We ran transition-state theory on rev-vdW-DF2//r2SCAN+rVV10 on the reaction Ru(chd)(CO)3 → Ru(chd)(CO)3* (between the inhibitors; Ru(chd)(CO)3 = tricarbonyl(1,3-cyclohexadiene)ruthenium) at a full inhibitor layer of ethanol (bound by EtOH → C2H5O* + ½ H2; 5.7 per nm²), less one molecule per cell, on bare ruthenium(0001) (surface cell area 1.57 nm², p = 10 Pa) (remark: not checked against measurements; from a constrained structure, not a true saddle; other bonds change too; the top may be a constrained point on the way into the layer; with estimated vibrations) and found that its common logarithm of the net per-site reaction rate in s⁻¹ at 150 °C, competition from other reactions ignored is -11.2, its common logarithm of the net per-site reaction rate in s⁻¹ at 250 °C, competition from other reactions ignored is -9.7 and its common logarithm of the net per-site reaction rate in s⁻¹ at 350 °C, competition from other reactions ignored is -8.7.
We ran PBEsol + Boltzmann transport with a constant relaxation time on Mo$_{3}$Sb$_{7}$ [Im$\bar{3}$m, #229] (cell and coordinates from the r²SCAN meta-GGA) (remark: the same calculation in r2SCAN missed its lab check on Hall coefficients for a constant mean free path) and found that its ordinary R$_{H}$ at 295 K (low-field limit, negative if electron-like) is 1.75 ×10⁻¹⁰ m³/C.
When an In atom (neighbours O at 2.10, 2.12, 2.16, 2.18 and 2.26 Å; nearest metal Zn at 2.88 Å; 2.52 Å from the defect) at an O vacancy (charge +1; the missing O was bonded to 3 In; nearest metals In at 2.1 Å, In at 2.3 Å, In at 2.5 Å, Ga at 3.2 Å and Zn at 3.6 Å) in amorphous InGaZnO4 of low density (4.75 g/cm³) is calculated with LAK on r2SCAN geometries (remark: a learned potential made the glass; it may ionize in a larger cell; this form is never the stable one in HSE06), the integrated s spin density within the atom's PAW sphere is 0.021 electrons, the p-orbital spin population in the atom's PAW sphere is 0.004 electrons and the d contribution to the atomic spin moment inside the PAW sphere is 0.002 electrons.
We ran ωB97M-V//ωB97X-D3(BJ) on the gas-phase ion-pair formation e⁻ + Mo(EtCp) → Mo⁺ + EtCp⁻ + e⁻ (remark: not checked against measurements) and found that its thermodynamic energy threshold E$_{thr}$ at 0 K is 7.50 eV.
When the reaction PhNMe2 → C8H10N* + H* (by C-H scission, with the H going to the surface's N; PhNMe2 = N,N-dimethylaniline) on TiN (100), bare (surface cell area 1.16 nm², p = 10 Pa) is calculated with transition-state theory on optB88-vdW//r2SCAN+rVV10 (remark: r2SCAN+rVV10 missed its lab check on sticking probabilities; the product can fall back, so it assumes a further step that takes 1 s; with estimated vibrations), the common logarithm of the net per-site reaction rate in s⁻¹ at 150 °C, competition from other reactions ignored is -14.3, the common logarithm of the net per-site reaction rate in s⁻¹ at 250 °C, competition from other reactions ignored is -13.3, the common logarithm of the net per-site reaction rate in s⁻¹ at 350 °C, competition from other reactions ignored is -13.6 and the common logarithm of the net per-site reaction rate in s⁻¹ at 450 °C, competition from other reactions ignored is -13.7.
We ran HSE06 ΔSCF on r2SCAN+rVV10 geometries on a Cl atom (bonded to Si; accepting an H bond from O; one of 2 alike) of intact adsorbed SiCl2 on hydroxyl-terminated α-Al$_{2}$O$_{3}$(0001) at a bridging OH coverage of 15.3 nm⁻² (coverage = 0.73/nm2) (remark: its lab check passed, but had no case like this) and found that its Cl 2p3/2 BE (vs. E$_{vac}$ of the adsorbate-free surface, one-point calibration to experiment) is 203.13 eV.
We ran optB88-vdW//rev-vdW-DF2 on cyclo[CH(CH3)CH2CH2CH2CH2] adsorbed on Sc/Si-terminated ScSi(010) (axes c < a < b) (remark: the same calculation in rev-vdW-DF2 missed its lab check on binding energies) and found that its adsorption free energy in the harmonic approximation at 200 °C and 10 Pa is 0.56 eV, its adsorption free energy in the harmonic approximation at 300 °C and 10 Pa is 0.82 eV and its adsorption free energy in the harmonic approximation at 400 °C and 10 Pa is 1.08 eV.
We ran rev-vdW-DF2 on *NbBr$_{5}$ → *NbBr$_{4}$ + *Br on NbSi$_{2}$(10$\bar{1}$2) (Si-terminated) (remark: this method missed its lab check; it probably has a faster way to split) and found that its barrier height from the adsorbed reactant to the transition state is 0.13 eV and its transition-state energy relative to the gas-phase reactant is -2.76 eV.